DFT results

Sn$_2$Cu$_2$Ni (P$\bar{6}$m2), on the lattice of PdCu2Sn2
functional: HSE06 hybrid DFT
calculated E$_{gap}$: 0.0 eV

Hg$_5$CdSe$_2$Te$_4$ (C2)
functional: Stillinger-Weber (force field)
volume: 32 Å³/atom

CdSnTe$_2$ (P3m1), on the lattice of SnZnTe2
functional: r2SCAN+rVV10
remark: without LO-TO splitting
highest-frequency Γ mode without LO–TO splitting: 186 cm⁻¹

AgLi$_4$Cl$_5$ (R3m), +2% uniaxial strain along [1-100]
functional: r2SCAN meta-GGA
average Poisson strain: -0.692 %

TlKTeSe$_4$ (Cm)
functional: MACE-MPA-0 (machine-learned potential)
volume: 32 Å³/atom

scheelite-type VYO$_4$ (I4$_1$/a), -1% biaxial strain in the (100) plane
functional: MACE-MPA-0+D3(BJ) (machine-learned potential)
energy difference ΔE with respect to the unstrained lattice: 1.547 meV per atom
average in-plane normal stress (+ tensile, − compressive): -2.031 GPa

Cd$_2$CaCs$_2$S$_4$ (C2/m), -2.4% uniaxial strain along [100]
functional: r2SCAN meta-GGA
minimum optical phonon frequency ω$_{min}$ at the Γ point (imaginary modes negative): 41.38 cm⁻¹
direction-averaged optical dielectric constant: 4.294
static refractive index n(0) averaged over directions: 2.072

Sr2OTe (P4/nmm)
functional: r2SCAN meta-GGA
remark: without LO-TO splitting
highest-frequency Γ mode without LO–TO splitting: 395 cm⁻¹

Ti3Si3Mo2Ru4 (I4/mmm)
functional: SevenNet-0 (machine-learned potential)
B$_0$: 226 GPa

Cs2PdS2 (Immm)
functional: WC
volume: 28 Å³/atom

Mg2PbSnTe4 (Pmm2)
functional: MACE-MPA-0 (machine-learned potential)
E$_{form}$: -0.6 eV atom⁻¹

HgRb$_2$Br$_3$Cl (Cm)
functional: r2SCAN meta-GGA
ρ: 4.314 g/cm3
average nearest-neighbor distance: 2.913 Å
conventional-cell β: 119.6 deg
Rb-site bond length averaged over the 7 nearest neighbours: 3.483 Å

Hf$_2$Si (I4/mcm), +1% uniaxial strain along [110]
functional: r2SCAN meta-GGA
remark: without LO-TO splitting
highest-frequency Γ mode without LO–TO splitting: 347 cm⁻¹

Ni$_2$RhMgC (P4/mmm)
functional: r2SCAN meta-GGA
out-of-plane (c-axis) ρλ product: 9.203 10⁻¹⁶ Ω m²

Pb$_3$Ge$_5$ (R3m), on the lattice of Sn3Ge5
functional: r2SCAN meta-GGA
calculated E$_{gap}$: 0.0 eV

ScZr2Mg (I-4m2)
functional: r2SCAN meta-GGA
calculated E$_{gap}$: 0.0 eV

NbTiLa$_2$Ge$_2$ (P$\bar{4}$m2), +2% biaxial strain in the (001) plane
functional: r2SCAN meta-GGA
minimum optical phonon frequency ω$_{min}$ at the Γ point (imaginary modes negative): 75.99 cm⁻¹

BiCd$_6$Ba$_2$Sb (Amm2)
functional: r2SCAN meta-GGA
E$_{form}$: -0.5 eV atom⁻¹

CuGa3As2Te2 (P-4m2), +0.5% biaxial strain in the (110) plane
functional: GGA-PBEsol
energy difference ΔE with respect to the unstrained lattice: 0.305 meV per atom
average in-plane normal stress (+ tensile, − compressive): 0.415 GPa

In$_2$PSb (I$\bar{4}$2d)
functional: MACE-MPA-0 (machine-learned potential)
Debye temperature derived from elastic moduli: 206.3 K

SnZrCu (P6$_3$mc)
functional: r2SCAN meta-GGA
out-of-plane (c-axis) ρλ product: 11.65 10⁻¹⁶ Ω m²

SnGeSi$_6$ (Pmm2), at 1 GPa
functional: GGA-PBEsol
minimum optical phonon frequency ω$_{min}$ at the Γ point (imaginary modes negative): 67.05 cm⁻¹

Zn$_2$Cu$_4$Ca (I4/mmm)
functional: r2SCAN meta-GGA
phonon contribution to the basal-plane electrical resistivity at room temperature: 11.69 μΩ cm
phonon-limited electrical resistivity ρ$_c$ at room temperature: 12.14 μΩ cm
electron-phonon coupling constant λ: 0.342
electron MFP at room temperature: 10.78 nm

Pb$_5$SrTe$_6$ (C2/m), on the lattice of SrCa5Te6
functional: MACE-MPA-0 (machine-learned potential)
minimum optical phonon frequency ω$_{min}$ at the Γ point (imaginary modes negative): 35.75 cm⁻¹